Simulation summary

| crystal | case | theory | remark | initial-state chemical shift of the O 1s binding energy from its mean in the defect-free film [eV] | O 1s BE shift (initial state only, same atom, defective minus pristine) [eV] |
|---|---|---|---|---|---|
| InGaZnO$_{4}$ in the amorphous state | O atom (bonded to 1 In, 1 Ga and 2 Zn; 3.43 Å from the defect) at an O vacancy holding one H (charge -1; as H on metal; the missing O was bonded to 2 In and 1 Zn; nearest metals In at 1.8 Å, In at 1.9 Å, Zn at 2.2 Å, Ga at 2.8 Å and Ga at 3.0 Å) | r²SCAN | not checked against measurements; a learned potential made the glass; the structure isn't a minimum in HSE06; it may ionize in a larger cell; metals trap two of the electrons, and in HSE06 such forms are almost never as stable as charge +1; without the cell's charged background, about 0.2 eV higher per unit of positive charge; with the core hole its sign may differ | -0.10 | -0.08 |
| amorphous multicomponent oxide with In, Ga and Zn cations in a mole ratio of 2:1:1 | O atom (bonded to 2 In and 1 Zn; to 3 In and 1 Zn without the defect; 2.10 Å from the defect) at interstitial H (charge -1; as a hydroxyl; nearest metals Zn at 2.6 Å, In at 2.7 Å, In at 3.0 Å, In at 3.1 Å and In at 3.1 Å) | r²SCAN | not checked against measurements; a learned potential made the glass; metals trap two of the electrons, and in HSE06 such forms are almost never as stable as charge +1; includes a lasting rearrangement of the glass; without the cell's charged background, about 0.2 eV higher per unit of positive charge; with the core hole its sign may differ | -0.80 | -0.33 |
| non-crystalline In-Ga oxide of metal composition In:Ga = 1:5 | O atom (bonded to 3 Ga; 2.36 Å from the defect) at an O vacancy (charge 0; the missing O was bonded to 4 Ga; nearest metals Ga at 1.5 Å, Ga at 2.0 Å, Ga at 2.3 Å, Ga at 2.4 Å and Ga at 3.3 Å) | r²SCAN | not checked against measurements; a learned potential made the glass; with the core hole its sign may differ | 0.30 | 0.44 |
| Ga$_{2}$O$_{3}$ in the amorphous state | O atom (bonded to 3 Ga; 3.81 Å from the defect) at an O vacancy holding two H (charge +2; as one H on metal and a hydroxyl; the missing O was bonded to 3 Ga; nearest metals Ga at 1.8 Å, Ga at 1.9 Å, Ga at 2.3 Å, Ga at 3.0 Å and Ga at 3.7 Å) | r²SCAN | not checked against measurements; a learned potential made the glass; without the cell's charged background, about 0.2 eV higher per unit of positive charge; with the core hole its sign may differ | 0.46 | -0.07 |
| amorphous multicomponent oxide with In, Ga and Zn cations in a mole ratio of 3:2:1 | O atom (bonded to 3 In; 3.08 Å from the defect) at an O vacancy (charge 0; the missing O was bonded to 4 In; nearest metals In at 1.7 Å, In at 2.1 Å, In at 2.1 Å, In at 2.3 Å and Ga at 3.3 Å) | r²SCAN | not checked against measurements; a learned potential made the glass; with the core hole its sign may differ | -0.20 | 0.16 |
| amorphous multicomponent oxide with In, Ga and Zn cations in a mole ratio of 3:1:1 | O atom (bonded to 3 In and 1 Zn; 2.93 Å from the defect) at an O vacancy holding two H (charge 0; as two H on metals; the missing O was bonded to 2 In and 1 Ga; nearest metals In at 1.8 Å, Ga at 2.0 Å, In at 2.9 Å, Zn at 3.1 Å and In at 3.3 Å) | r²SCAN | not checked against measurements; a learned potential made the glass; includes a lasting rearrangement of the glass; with the core hole its sign may differ | -0.04 | 0.02 |
| amorphous multicomponent oxide with In, Ga and Zn cations in a mole ratio of 2:1:3 | O atom (bonded to 1 Ga and 2 Zn; 1.49 Å from the defect) at interstitial H (charge -1; as a hydroxyl; nearest metals Zn at 2.5 Å, Zn at 2.6 Å, Zn at 2.6 Å, Ga at 2.7 Å and In at 2.7 Å) | r²SCAN | not checked against measurements; a learned potential made the glass; it may ionize in a larger cell; metals trap two of the electrons, and in HSE06 such forms are almost never as stable as charge +1; without the cell's charged background, about 0.2 eV higher per unit of positive charge; with the core hole its sign may differ | 0.13 | 0.24 |
| amorphous multicomponent oxide with In, Ga and Zn cations in a mole ratio of 2:1:2 | O atom (bonded to 1 In and 2 Ga; 2.92 Å from the defect) at an O vacancy (charge +2; the missing O was bonded to 2 In and 1 Zn; nearest metals In at 2.2 Å, In at 2.3 Å, Zn at 2.5 Å, Zn at 2.9 Å and Ga at 3.5 Å) | r²SCAN | not checked against measurements; a learned potential made the glass; without the cell's charged background, about 0.2 eV higher per unit of positive charge; with the core hole its sign may differ | 0.69 | 0.40 |
| amorphous multicomponent oxide with In, Ga and Zn cations in a mole ratio of 1:1:4 | O atom (bonded to 1 In, 2 Ga and 1 Zn; to 1 In and 2 Ga without the defect; 3.04 Å from the defect) at interstitial H (charge -1; as H on metal; nearest metals Zn at 1.6 Å, Ga at 2.2 Å, Ga at 2.6 Å, Ga at 3.0 Å and Zn at 3.1 Å) | r²SCAN | not checked against measurements; a learned potential made the glass; usually not the lowest form at this charge; includes a lasting rearrangement of the glass; without the cell's charged background, about 0.2 eV higher per unit of positive charge; with the core hole its sign may differ | 0.05 | 0.06 |
| non-crystalline In-Zn oxide of metal composition In:Zn = 1:1 | O atom (neighbours Zn at 1.93 Å (which has 4 O), Zn at 2.04 Å (4 O), In at 2.20 Å (5 O), In at 2.43 Å (6 O); 2.5 Å from the defect) at an O vacancy holding one H (charge +1; as H on metal; the missing O was bonded to 2 In and 2 Zn; nearest metals Zn at 1.9 Å, In at 2.1 Å, In at 2.2 Å, Zn at 2.3 Å and Zn at 3.0 Å) | r²SCAN | not checked against measurements; a learned potential made the glass; without the cell's charged background, about 0.2 eV higher per unit of positive charge; with the core hole its sign may differ | 0.36 | 0.38 |
| non-crystalline In-Ga oxide of metal composition In:Ga = 1:1 | O atom (bonded to 3 In; 3.47 Å from the defect) at an O vacancy with one H 2.4 Å away (charge -1; as H on metal; the missing O was bonded to 1 In and 2 Ga; the metals nearest to the vacant site are Ga at 1.3 Å, In at 1.9 Å, Ga at 2.2 Å, Ga at 3.6 Å and In at 3.6 Å) | r²SCAN | not checked against measurements; a learned potential made the glass; metals trap two of the electrons, and in HSE06 such forms are almost never as stable as charge +1; without the cell's charged background, about 0.2 eV higher per unit of positive charge; with the core hole its sign may differ | -0.39 | -0.10 |
| amorphous multicomponent oxide with In, Ga and Zn cations in a mole ratio of 5:1:6 | O atom (bonded to 4 Zn; 3.23 Å from the defect) at an O vacancy (charge 0; the missing O was bonded to 2 In and 2 Zn; nearest metals In at 1.7 Å, Zn at 1.7 Å, In at 2.4 Å, Zn at 2.7 Å and Zn at 3.1 Å) | r²SCAN | not checked against measurements; a learned potential made the glass; with the core hole its sign may differ | 0.15 | 0.20 |
| amorphous multicomponent oxide with In, Ga and Zn cations in a mole ratio of 1:4:1 | O atom (bonded to 1 In and 2 Ga; 3.20 Å from the defect) at an O vacancy (charge +2; the missing O was bonded to 3 Ga; nearest metals Ga at 2.4 Å, Ga at 2.8 Å, Ga at 2.9 Å, Ga at 3.2 Å and Ga at 3.3 Å) | r²SCAN | not checked against measurements; a learned potential made the glass; includes a lasting rearrangement of the glass; without the cell's charged background, about 0.2 eV higher per unit of positive charge; with the core hole its sign may differ | -0.34 | -0.29 |
| amorphous multicomponent oxide with In, Ga and Zn cations in a mole ratio of 3:1:2 | O atom (bonded to 1 In, 1 Ga and 1 Zn; 2.91 Å from the defect) at an O vacancy holding one H (charge -1; as H on metal; the missing O was bonded to 1 In and 3 Zn; nearest metals Zn at 1.7 Å, Zn at 1.9 Å, In at 2.0 Å, Zn at 2.1 Å and Zn at 3.3 Å) | r²SCAN | not checked against measurements; a learned potential made the glass; it may ionize in a larger cell; metals trap two of the electrons, and in HSE06 such forms are almost never as stable as charge +1; without the cell's charged background, about 0.2 eV higher per unit of positive charge; with the core hole its sign may differ | 0.22 | 0.30 |
| non-crystalline Ga-Zn oxide of metal composition Ga:Zn = 1:5 | O atom (bonded to 4 Zn; 2.78 Å from the defect) at an O vacancy holding two H (charge 0; as two H on metals; the missing O was bonded to 4 Zn; nearest metals Zn at 1.6 Å, Zn at 2.1 Å, Zn at 2.1 Å, Zn at 2.7 Å and Zn at 3.5 Å) | r²SCAN | not checked against measurements; a learned potential made the glass; includes a lasting rearrangement of the glass; with the core hole its sign may differ | -0.13 | -0.04 |
| non-crystalline In-Ga oxide of metal composition In:Ga = 1:2 | O atom (bonded to 1 In and 2 Ga; 2.99 Å from the defect) at an O vacancy holding one H (charge +1; as H on metal; the missing O was bonded to 1 In and 2 Ga; nearest metals Ga at 1.7 Å, In at 2.0 Å, Ga at 2.6 Å, Ga at 3.3 Å and In at 3.4 Å) | r²SCAN | not checked against measurements; a learned potential made the glass; without the cell's charged background, about 0.2 eV higher per unit of positive charge; with the core hole its sign may differ | 0.50 | -0.03 |